First-principles data

| crystal | space group | theory | result |
|---|---|---|---|
| orthorhombic Mn3Co | Cmcm | DFT-r2SCAN | small-sphere absorption in water over the 400–700 nm range 9.8 μm²/μm³; small-sphere absorption in water over the 700–1350 nm range 4.0 μm²/μm³ |
| orthorhombic Mg6NiPt5 | Cmmm | DFT-r2SCAN | volume 15 Å³/atom |
| CaSn(BO3)2 | R-3 | DFT-r2SCAN | K/G 2.01; longitudinal sound velocity v_L 7.18 km/s; transverse speed of sound 3.93 km/s; Debye sound velocity v_D 4.38 km/s; Debye temperature T_D 586 K; amorphous limit of the lattice thermal conductivity 1.7 W/m·K |
| bcc Tb | - | DFT-r2SCAN | reflectance trough wavelength 670 nm; R_min at the reflectivity dip 46 % |